Task: estimate the HSE result for Br6KRb2U in #12.
Answer: calculated electronic band gap 2.87 eV